formula  case  functional  remark  potential energy over the perfect crystal's (at the trajectory's highest frame) [eV]
ordered In0.5Ga0.5As  struck In lattice atom, ZB with CuAu ordering, 4 As nearest neighbours, 144-atom cell, 0 K, PKA direction ~3° off [111], 2° off the nearest-neighbour bond, straight-line miss distance 0.1 Å at the As atom 2.6 Å ahead, single run at 10.9 eV  PBEsol on r²SCAN geometries  not checked against measurements  7.74
InGaZnO4  recoiling O atom, layered, Ga/Zn-ordered structure, axes b < a < c, bonded to 2 Ga and 2 Zn, 182-atom cell at 0 K, kicked along [0.08 1 0.03], 40° from pointing at a bonded neighbour, on a line that passes 0.6 Å from the O atom 3.2 Å ahead, one trajectory after a recoil of 17.2 eV  PBEsol on r²SCAN geometries  not checked against measurements; may be off, as a trajectory didn't conserve energy well; may depend on the k-points and the cell's size  11.51